With PBEsol+D3(BJ), we obtain for a (100)-oriented surface of orthorhombic InAl4P2As3 (Imm2, orthorhombic) (film 6.0 angstroms in thickness) (remark: doubtful: it includes the strain energy of another functional's geometry) a surface energy of 1.1 J/m2.